CdZn4Se2Te3 in Cm, (010) surface, 4.2 Å film by optB88-vdW → ionization potential 5.70 eV
CsSnBi in P63mc, (10-10) surface, 4.0 Å film by N12 → ionization potential 3.49 eV
Mg₂Zn₃SSe₄(010) slab in Cm, 4.0 Å film by HSE06 hybrid DFT → ionization potential 6.75 eV
AgIn₂SbTe₂(110) slab in Cmc2₁, 13.7 Å film by TM → ionization potential 4.53 eV
Ag2ClBr in Fmm2, (100) surface, 5.6 Å film by HSE06 hybrid DFT → ionization potential 6.82 eV
Ga₂Ge₂O₇(010) slab in P2₁/c, 14.6 Å film by HSE06 hybrid DFT → ionization potential 8.90 eV
HgZn3S3Te in P3m1, (11-20) surface, 4.0 Å film by r2SCAN meta-GGA → ionization potential 6.17 eV
lead metastannate(11-20) slab in R-3c, 11.6 Å film by r2SCAN meta-GGA → ionization potential 5.86 eV